{"formula": "Pb2MnS3", "sg": "C2/m, monoclinic", "xc": "DFT-PBE", "net magnetic moment [μB/atom]": 0.0}
{"formula": "InGaAlN3", "sg": "Cm, monoclinic", "xc": "PET-OMat-S+D3(BJ) (machine-learned potential)", "lowest optical phonon at the zone centre (negative if imaginary) [cm⁻¹]": 92.05}
{"formula": "zinc-blende FeN", "sg": "F-43m, cubic", "case": "+0.8% axial strain in the [110] direction", "xc": "optB88-vdW", "density of states within about 0.2 eV of the Fermi level [states/eV per atom]": 0.622, "mean Fermi velocity [10⁵ m/s]": 3.748, "energy relative to the unstrained cell [meV/atom]": 0.441, "uniaxial stress, positive in tension [GPa]": 1.864}
{"formula": "TiMn4Al8", "sg": "I4/mmm, tetragonal", "xc": "DFT-PBE", "density of states within about 0.4 eV of the Fermi level [states/eV per atom]": 0.742}
{"formula": "ordered HgSe0.75Te0.25", "sg": "Cm, monoclinic", "xc": "PET-MAD-S 1.6 (machine-learned potential)", "shear modulus (Hill average) [GPa]": 10.00, "Young's modulus (Hill average) [GPa]": 27.85, "Poisson's ratio (Hill average)": 0.392, "longitudinal speed of sound in a polycrystal [km/s]": 2.698, "transverse speed of sound in a polycrystal [km/s]": 1.135, "elastic Debye temperature [K]": 121.4}
{"formula": "HfZrSi2O8", "sg": "I-4m2, tetragonal", "case": "+1.2% axial strain in the [100] direction", "xc": "HSE06@PBE", "calculated band gap [eV]": 6.8}
{"formula": "MgSnSeTe", "sg": "P4/mmm, tetragonal", "xc": "DFT (LDA)", "volume [Å³/atom]": 26}
{"formula": "Ba4As3", "sg": "I-43d, cubic", "xc": "DFT-PBEsol", "lattice constant a [Å]": 9.831, "density [g/cm³]": 5.412, "mean distance to the nearest neighbour [Å]": 3.276, "shortest distance from Ba to its first shell of neighbours [Å]": 3.276, "longest distance from Ba to its first shell of neighbours [Å]": 3.786}